First-principles data

As measured, MnS (NaCl type, Fm-3m) has a Debye temperature of 299 K (298 K, diffraction, X-ray Debye-Waller factors). Within PET-OMat-S+D3(BJ) (machine-learned potential), MnS (manganous sulfide) (#36) (remark: doubtful) is found to have a polycrystalline shear modulus in the Voigt-Reuss-Hill approximation of 15.30 GPa, an E_Hill of 41.17 GPa, a Poisson's ratio (Voigt–Reuss–Hill average) of 0.346, a polycrystalline longitudinal sound velocity of 4.402 km/s, a polycrystalline shear wave velocity of 2.138 km/s and a Debye characteristic temperature from elastic data of 256.9 K. InAl2As3 (#119) was studied in PET-MAD-S 1.6+D3(BJ) (machine-learned potential), where its polycrystalline shear modulus in the Voigt-Reuss-Hill approximation equals 34.62 GPa, its E_Hill equals 88.33 GPa, its elastic tensor component C11 equals 119.2 GPa, its elastic tensor component C12 equals 27.75 GPa, its elastic tensor component C13 equals 50.23 GPa and its elastic tensor component C33 equals 96.09 GPa. Ca2FeH6 (dicalcium iron hexahydride) (#225) (with the lattice vectors of Ca2OsH6) was studied in PBEsol, where its polycrystalline shear modulus in the Voigt-Reuss-Hill approximation equals 37.69 GPa, its E_Hill equals 87.58 GPa, its elastic tensor component C11 equals 110.5 GPa, its elastic tensor component C12 equals 9.51 GPa and its elastic tensor component C44 equals 30.95 GPa. Au2In6Bi (#164) was studied in SevenNet-0 (machine-learned potential), where its polycrystalline shear modulus in the Voigt-Reuss-Hill approximation equals 6.02 GPa, its E_Hill equals 17.14 GPa, its elastic tensor component C11 equals 43.77 GPa, its elastic tensor component C12 equals 31.53 GPa, its elastic tensor component C13 equals 35.93 GPa and its elastic tensor component C33 equals 53.82 GPa.